First-principles data

At the r2SCAN+DMFT at 600 K with a fixed double counting level, VCrMn4Co6B6 [Amm2] shows a magnetic ions' share of the states at the poorer edge of the gap by DMFT, taken as 0 if there is no gap or a wide band sets it of 0.00 %.
According to r2SCAN, GdRuO4 [Pca21] has an energy of formation of -2.2 eV/atom.
At the r2SCAN level, CaNi4Si4 [I4/m] shows a bulk modulus of 138 GPa.
According to r2SCAN, ScCr2Co [P4/nmm] has a net moment of 0.0 μB/atom.
According to r2SCAN+U, CoF2 [Pbca] has an energy of formation of -2.3 eV/atom. Experimentally, CoF2 (P42/mnm) has a formation enthalpy of -2.391 eV/atom (single crystal, 298 K).
At the r2SCAN level, YAuF6 [Cmme] shows a net moment of 0.0 μB/atom.
At the r2SCAN level, Fr2CsScF6 [Fm-3m] shows a bulk modulus of 33 GPa.
At the r2SCAN+U+rVV10 level, MnFeIn2O6 [Pnma] shows a net moment of 0.0 μB/atom.
At the r2SCAN+rVV10 level, HgWI6 [P42/mcm] shows an energy of formation of -0.1 eV/atom.
According to r2SCAN+rVV10, YMoSe3 [P-1] has a density of 5.70 g/cm³, an energy above competing phases of 111 meV/atom, a cohesive energy of 5.01 eV/atom and a states at Fermi level of 0.11 per eV per atom.
At the r2SCAN+U level, CuMn2WO6 [P1] shows a density of 6.64 g/cm³ and an energy above competing phases of 107 meV/atom.
At the r2SCAN+rVV10 level, Ga(CO3)F [Pnnm] shows a volume of 11 Å³/atom.
At the r2SCAN+U level, MnGa3O6 [P-1] shows an energy of formation of -2.1 eV/atom.
According to r2SCANh, Be7B2C3 [R3m] has an energy of formation of -0.2 eV/atom.
At the r2SCAN+rVV10 level, GeBN2Cl [P3] shows a volume of 16 Å³/atom.
At the r2SCAN level, BaHfWO6 [P-1] shows an energy of formation of -3.1 eV/atom.